First-principles data

## SrZrSe3 [Pnma], As substituting for Se (next to 3 Zr), 1 in 24
DFT (r2SCAN) results
calculated gap between the highest occupied and lowest unoccupied levels: 0.000 eV

## BiLuSr2O6 [C2/m, monoclinic], Cd_Lu center, 1/4 substitution
DFT (r2SCAN) results
lattice parameter a: 10.19 Å
cell length b: 5.896 Å
lattice parameter c: 5.944 Å
average bond length at the dopant site (6 nearest neighbors): 2.230 Å
relative change in volume per atom: 0.151 %

## PtRhV6 [Pm-3, cubic], Pd_Rh center, 1/4 substitution
DFT (r2SCAN) results
density of states N(E) averaged over approximately EF ± 0.4 eV: 1.091 states/eV per atom

## MoW2TaAs6 [Cm, monoclinic], Ta_W⁰ center (6-fold site), simulation box of 30 atoms
DFT (r2SCAN) results
density of states N(E) averaged over approximately EF ± 0.4 eV: 0.395 states/eV per atom